Relaxed structures from a DFT study of P substituting for Si at the (111) twin boundary in MnP-type NiSi

They can include metastable forms and reference structures, such as a clean host or a free molecule. Learned potentials proposed many of the starting structures, and made any amorphous part.

A slab (Ni120PSi119), relaxed in r2SCAN with the first 42 atoms held:
240
Lattice="10.3848 6.2326 0 -7.9396 6.2326 0 0 0 37.08" pbc="T T F"
Si -6.46 6.604 17.323
Si -0.352 6.603 17.323
Si 5.756 6.603 17.323
Ni -4.723 5.061 17.432
Ni 1.385 5.062 17.432
Ni 7.494 5.061 17.432
Si -2.501 4.282 17.643
Si 3.607 4.282 17.643
Si 1.776 10.515 17.643
Ni 2.162 2.571 17.686
Si -0.055 3.265 17.675
Ni 0.33 8.804 17.686
Ni 6.438 8.804 17.686
Si -1.886 9.498 17.675
Si 4.222 9.498 17.675
Si -4.05 7.264 17.844
Si 2.059 7.263 17.844
Si 8.167 7.263 17.844
Ni 0.085 1.333 18.978
Ni -0.811 5.036 18.977
Ni 5.298 5.035 18.977
Ni -1.746 7.565 18.978
Ni 4.362 7.565 18.978
Ni 3.466 11.268 18.977
Si -4.04 7.27 20.108
Si 2.068 7.269 20.108
Si 8.176 7.269 20.108
Ni 2.168 2.575 20.275
Si -0.048 3.268 20.272
Si -2.494 4.283 20.309
Si 3.614 4.283 20.309
Ni 0.337 8.808 20.275
Ni 6.445 8.808 20.275
Si -1.879 9.5 20.272
Si 4.229 9.5 20.272
Si 1.783 10.516 20.309
Ni -4.713 5.064 20.511
Ni 1.395 5.064 20.511
Ni 7.504 5.064 20.511
Si -6.449 6.605 20.629
Si -0.341 6.605 20.629
Si 5.767 6.605 20.629
Ni -0.962 1 6.497
Ni -2.793 7.233 6.497
Ni 3.315 7.232 6.497
Ni -1.703 4.9 6.859
Ni 4.405 4.899 6.86
Ni 2.573 11.132 6.86
Si -5.632 5.254 7.184
Si 0.476 5.254 7.184
Si 6.584 5.254 7.184
Si 0.714 1.933 7.528
Si -1.794 2.803 7.472
Si 4.314 2.803 7.472
Si -1.117 8.166 7.528
Si 4.991 8.166 7.528
Si 2.483 9.035 7.472
Ni -3.954 3.65 7.609
Ni 2.154 3.65 7.609
Ni 0.323 9.882 7.609
Ni -5.076 7.37 7.868
Ni 1.032 7.37 7.868
Ni 7.14 7.37 7.868
Si -3.358 5.818 8.052
Si 2.75 5.817 8.052
Si 8.858 5.817 8.052
Ni -7.155 6.217 8.805
Ni -1.046 6.217 8.805
Ni 5.062 6.217 8.805
Ni -0.142 3.713 8.913
Ni 5.966 3.713 8.913
Ni 4.135 9.945 8.914
Si -4.021 4.027 9.793
Si 2.088 4.027 9.793
Si 0.256 10.26 9.793
Ni -2.259 2.537 9.915
Ni 3.85 2.537 9.916
Ni 2.018 8.769 9.916
Si 0 1.758 10.108
Si -5.48 6.99 10.109
Si 0.628 6.99 10.109
Si 6.737 6.99 10.109
Si -1.831 7.991 10.108
Si 4.277 7.991 10.108
Ni -3.24 6.22 10.314
Ni 2.868 6.22 10.314
Ni 8.976 6.22 10.314
Si -1.517 4.673 10.48
Si 4.592 4.673 10.48
Si 2.76 10.906 10.48
Ni -5.394 4.996 11.281
Ni 0.715 4.996 11.281
Ni 6.823 4.996 11.281
Ni 1.689 2.501 11.529
Ni -0.142 8.734 11.529
Ni 5.966 8.734 11.529
Si -2.161 2.815 12.206
Si 3.947 2.815 12.206
Si 2.116 9.048 12.206
Ni -0.446 1.293 12.439
Ni -2.277 7.525 12.438
Ni 3.831 7.525 12.438
Si -3.676 5.759 12.603
Si 2.432 5.759 12.603
Si 8.54 5.759 12.603
Si -6.138 6.748 12.669
Si -0.03 6.748 12.669
Si 6.078 6.748 12.669
Ni -1.429 4.984 12.79
Ni 4.679 4.984 12.79
Ni 2.848 11.217 12.79
Si 0.28 3.453 13.023
Si -1.552 9.686 13.023
Si 4.556 9.686 13.023
Ni -3.561 3.759 13.736
Ni 2.547 3.759 13.736
Ni 0.715 9.992 13.736
Ni -4.411 7.508 13.989
Ni 1.697 7.508 13.989
Ni 7.805 7.507 13.989
Si -0.324 1.557 14.73
Si -2.155 7.79 14.729
Si 3.953 7.79 14.73
Ni -6.545 6.265 14.98
Ni -0.437 6.265 14.98
Ni 5.671 6.265 14.98
Si -1.846 4.519 15.084
Si 4.262 4.518 15.084
Si 2.431 10.751 15.084
Si -4.31 5.504 15.17
Si 1.798 5.504 15.17
Si 7.906 5.504 15.171
Ni 0.403 3.722 15.306
Ni -1.428 9.955 15.306
Ni 4.68 9.955 15.306
Si 2.115 2.201 15.479
Si 0.284 8.434 15.48
Si 6.392 8.434 15.48
Ni -1.718 2.548 16.219
Ni -3.549 8.78 16.219
Ni 2.559 8.78 16.22
Ni -2.574 6.267 16.494
Ni 3.534 6.266 16.494
Ni 9.643 6.267 16.495
Ni -2.56 6.27 21.45
Ni 3.547 6.269 21.452
Ni 9.657 6.27 21.45
Ni -1.708 2.552 21.733
Ni -3.539 8.785 21.733
Ni 2.569 8.784 21.735
Si 2.127 2.204 22.477
Si 0.297 8.434 22.478
Si 6.403 8.433 22.476
Ni 0.416 3.723 22.638
Ni -1.414 9.956 22.633
Ni 4.694 9.954 22.633
Si -4.301 5.507 22.77
Si 1.807 5.508 22.774
Si 7.916 5.507 22.772
Si -1.833 4.524 22.872
Si 4.274 4.523 22.872
Si 2.445 10.757 22.872
Ni -6.536 6.269 22.979
Ni -0.427 6.267 22.981
Ni 5.68 6.267 22.978
Si -0.312 1.561 23.216
Si -2.142 7.795 23.215
Si 3.964 7.792 23.218
Ni -4.397 7.507 23.955
Ni 1.709 7.506 23.966
Ni 7.818 7.507 23.958
Ni -3.554 3.764 24.21
Ni 2.553 3.764 24.217
Ni 0.727 9.997 24.212
Si 0.294 3.452 24.927
Si -1.536 9.687 24.921
Si 4.569 9.685 24.921
Ni -1.417 4.991 25.175
Ni 4.691 4.992 25.173
Ni 2.859 11.228 25.176
Si -3.661 5.763 25.336
Si 2.446 5.762 25.346
Si 8.554 5.762 25.341
Si -0.006 6.743 25.296
Si 6.102 6.746 25.291
Si -6.114 6.75 25.291
Ni -0.424 1.291 25.506
Ni -2.255 7.527 25.506
Ni 3.852 7.528 25.51
Si -2.148 2.818 25.717
Si 3.961 2.817 25.716
Si 2.134 9.057 25.724
Ni 1.699 2.501 26.449
Ni -0.121 8.735 26.429
Ni 5.983 8.732 26.431
Ni -5.363 4.977 26.655
Ni 0.738 4.977 26.672
Ni 6.849 4.982 26.66
Si -1.501 4.673 27.484
Si 4.612 4.693 27.483
Si 2.776 10.934 27.492
Ni -3.212 6.209 27.615
Ni 2.896 6.222 27.621
Ni 8.995 6.218 27.624
Si 0.03 1.725 27.844
Si -1.799 7.963 27.823
Si 4.308 7.976 27.838
Si -5.476 6.945 27.851
Si 0.635 6.962 27.866
Si 6.732 6.955 27.872
Ni -2.241 2.494 27.977
Ni 3.87 2.498 27.97
Ni 2.036 8.74 27.986
Si -3.957 4.049 28.172
Si 2.176 4.069 28.161
Si 0.319 10.286 28.168
Ni 5.997 3.715 28.95
Ni -0.097 3.703 28.961
Ni 4.165 9.97 28.962
Ni -1.077 6.204 29.238
Ni -7.201 6.24 29.282
Ni 5.031 6.213 29.27
Si 8.98 5.837 30.003
Si -3.224 5.897 29.997
Si 2.878 5.866 30.009
Ni -5.08 7.367 30.062
Ni 1.025 7.354 30.092
Ni 7.164 7.355 30.099
Si -1.763 2.789 30.315
Si 4.336 2.784 30.323
Ni -3.911 3.628 30.341
Ni 2.168 3.596 30.319
Si 2.502 9 30.345
Ni 0.354 9.832 30.332
P 0.63 1.995 30.4
Si -1.221 8.194 30.386
Si 4.901 8.22 30.393
Si -5.505 5.225 30.615
Si 0.582 5.219 30.618
Si 6.696 5.204 30.611

A slab (Ni120PSi119), relaxed in r2SCAN with the first 42 atoms held:
240
Lattice="10.3848 6.2326 0 -7.9396 6.2326 0 0 0 37.08" pbc="T T F"
Si -6.46 6.604 17.323
Si -0.352 6.603 17.323
Si 5.756 6.603 17.323
Ni -4.723 5.061 17.432
Ni 1.385 5.062 17.432
Ni 7.494 5.061 17.432
Si -2.501 4.282 17.643
Si 3.607 4.282 17.643
Si 1.776 10.515 17.643
Ni 2.162 2.571 17.686
Si -0.055 3.265 17.675
Ni 0.33 8.804 17.686
Ni 6.438 8.804 17.686
Si -1.886 9.498 17.675
Si 4.222 9.498 17.675
Si -4.05 7.264 17.844
Si 2.059 7.263 17.844
Si 8.167 7.263 17.844
Ni 0.085 1.333 18.978
Ni -0.811 5.036 18.977
Ni 5.298 5.035 18.977
Ni -1.746 7.565 18.978
Ni 4.362 7.565 18.978
Ni 3.466 11.268 18.977
Si -4.04 7.27 20.108
Si 2.068 7.269 20.108
Si 8.176 7.269 20.108
Ni 2.168 2.575 20.275
Si -0.048 3.268 20.272
Si -2.494 4.283 20.309
Si 3.614 4.283 20.309
Ni 0.337 8.808 20.275
Ni 6.445 8.808 20.275
Si -1.879 9.5 20.272
Si 4.229 9.5 20.272
Si 1.783 10.516 20.309
Ni -4.713 5.064 20.511
Ni 1.395 5.064 20.511
Ni 7.504 5.064 20.511
Si -6.449 6.605 20.629
Si -0.341 6.605 20.629
Si 5.767 6.605 20.629
Ni -0.966 1.001 6.495
Ni -2.797 7.234 6.495
Ni 3.311 7.234 6.495
Ni -1.707 4.9 6.858
Ni 4.401 4.9 6.858
Ni 2.57 11.133 6.858
Si -5.636 5.255 7.182
Si 0.472 5.255 7.182
Si 6.58 5.255 7.182
Si 0.711 1.934 7.527
Si -1.798 2.804 7.471
Si 4.311 2.804 7.471
Si -1.121 8.166 7.526
Si 4.987 8.166 7.526
Si 2.479 9.036 7.471
Ni -3.958 3.65 7.607
Ni 2.151 3.65 7.607
Ni 0.319 9.883 7.607
Ni -5.08 7.371 7.866
Ni 1.028 7.371 7.866
Ni 7.136 7.371 7.866
Si 2.747 5.818 8.05
Si -3.361 5.818 8.05
Si 8.855 5.818 8.05
Ni -7.158 6.218 8.804
Ni -1.05 6.218 8.804
Ni 5.058 6.218 8.804
Ni -0.145 3.713 8.912
Ni 5.963 3.713 8.912
Ni 4.131 9.946 8.912
Si -4.024 4.028 9.791
Si 2.084 4.028 9.791
Si 0.253 10.26 9.791
Ni -2.262 2.537 9.915
Ni 3.846 2.537 9.914
Ni 2.015 8.77 9.914
Si -0.003 1.759 10.107
Si -5.483 6.99 10.108
Si 0.625 6.99 10.108
Si 6.733 6.99 10.108
Si -1.834 7.991 10.107
Si 4.274 7.991 10.107
Ni -3.243 6.221 10.313
Ni 2.865 6.221 10.313
Ni 8.973 6.221 10.313
Si -1.519 4.674 10.479
Si 4.589 4.674 10.479
Si 2.757 10.906 10.479
Ni -5.396 4.996 11.28
Ni 0.712 4.996 11.28
Ni 6.82 4.996 11.28
Ni 1.687 2.502 11.528
Ni -0.145 8.734 11.527
Ni 5.963 8.734 11.528
Si -2.164 2.815 12.205
Si 3.945 2.815 12.205
Si 2.113 9.048 12.205
Ni -0.448 1.293 12.438
Ni -2.28 7.526 12.438
Ni 3.829 7.526 12.438
Si -3.679 5.759 12.602
Si 2.429 5.759 12.602
Si 8.538 5.759 12.602
Si -6.14 6.749 12.668
Si -0.032 6.749 12.668
Si 6.076 6.749 12.668
Ni -1.431 4.984 12.789
Ni 4.677 4.984 12.789
Ni 2.845 11.217 12.789
Si 0.277 3.454 13.022
Si -1.554 9.686 13.022
Si 4.554 9.686 13.022
Ni -3.563 3.759 13.735
Ni 2.545 3.759 13.735
Ni 0.713 9.992 13.735
Ni -4.413 7.508 13.988
Ni 1.695 7.508 13.988
Ni 7.803 7.508 13.989
Si -0.325 1.558 14.729
Si -2.156 7.79 14.729
Si 3.952 7.79 14.729
Ni -6.546 6.265 14.98
Ni -0.438 6.265 14.98
Ni 5.67 6.265 14.98
Si -1.847 4.519 15.083
Si 4.261 4.519 15.083
Si 2.43 10.751 15.083
Si -4.312 5.505 15.17
Si 1.797 5.505 15.17
Si 7.905 5.504 15.17
Ni 0.402 3.722 15.306
Ni -1.429 9.955 15.306
Ni 4.679 9.955 15.306
Si 2.114 2.202 15.479
Si 0.283 8.434 15.479
Si 6.391 8.434 15.479
Ni -1.718 2.548 16.219
Ni -3.55 8.78 16.219
Ni 2.558 8.78 16.219
Ni -2.575 6.267 16.494
Ni 3.534 6.266 16.494
Ni 9.642 6.267 16.494
Ni -2.56 6.27 21.448
Ni 3.546 6.268 21.453
Ni 9.657 6.27 21.451
Ni -1.706 2.549 21.734
Ni -3.541 8.784 21.735
Ni 2.569 8.784 21.734
Si 2.129 2.202 22.48
Si 0.295 8.434 22.475
Si 6.405 8.432 22.477
Ni 0.418 3.72 22.638
Ni -1.416 9.955 22.634
Ni 4.696 9.955 22.631
Si -4.3 5.51 22.773
Si 1.809 5.503 22.776
Si 7.917 5.505 22.773
Si -1.834 4.522 22.865
Si 4.274 4.522 22.874
Si 2.446 10.757 22.871
Ni -6.535 6.268 22.981
Ni -0.427 6.266 22.975
Ni 5.68 6.265 22.978
Si -0.314 1.558 23.221
Si -2.144 7.793 23.211
Si 3.966 7.794 23.216
Ni -4.4 7.508 23.971
Ni 1.711 7.508 23.959
Ni 7.816 7.503 23.964
Ni -3.552 3.762 24.209
Ni 2.56 3.759 24.223
Ni 0.727 9.995 24.209
Si 0.297 3.446 24.926
Si -1.538 9.682 24.921
Si 4.57 9.689 24.919
Ni -1.418 4.987 25.162
Ni 4.689 4.983 25.178
Ni 2.856 11.224 25.176
Si -3.664 5.758 25.34
Si 2.447 5.762 25.337
Si 8.55 5.755 25.349
Si -6.118 6.747 25.298
Si -0.005 6.742 25.285
Si 6.097 6.74 25.291
Ni -0.426 1.288 25.515
Ni -2.253 7.519 25.496
Ni 3.852 7.528 25.506
Si -2.146 2.816 25.718
Si 2.133 9.054 25.723
Si 3.961 2.808 25.755
Ni -0.119 8.733 26.42
Ni 5.982 8.732 26.425
Ni 1.704 2.499 26.451
Ni -5.374 4.981 26.662
Ni 0.732 4.984 26.655
Ni 6.838 4.975 26.668
Si -1.51 4.672 27.466
Si 4.599 4.692 27.485
Si 2.764 10.923 27.488
Ni -3.213 6.211 27.61
Ni 2.888 6.229 27.611
Ni 8.989 6.211 27.631
Si 0.025 1.725 27.844
Si -1.808 7.973 27.8
Si 4.305 7.979 27.828
Si -5.472 6.952 27.87
Si 0.626 6.963 27.855
Si 6.729 6.958 27.86
Ni -2.247 2.499 27.982
Ni 3.856 2.523 28.044
Ni 2.026 8.74 27.989
Si -3.966 4.048 28.166
Si 2.141 4.085 28.166
Si 0.296 10.282 28.183
Ni -0.106 3.727 28.941
Ni 5.956 3.704 28.993
Ni 4.158 9.962 28.962
Ni -1.077 6.197 29.231
Ni 5.024 6.216 29.242
Ni -7.175 6.209 29.273
Si -3.214 5.848 29.978
Si 2.88 5.918 29.99
Si 8.99 5.869 30.015
Ni -5.044 7.367 30.09
Ni 1.022 7.357 30.079
Ni 7.135 7.362 30.085
Si -1.765 2.768 30.344
Ni -3.912 3.612 30.334
Ni 2.227 3.602 30.325
Si -1.224 8.168 30.344
Si 2.487 9.013 30.349
Si 0.606 1.984 30.399
P 4.296 2.76 30.385
Si 4.883 8.213 30.391
Ni 0.326 9.837 30.35
Si -5.504 5.216 30.616
Si 0.61 5.202 30.6
Si 6.692 5.229 30.598
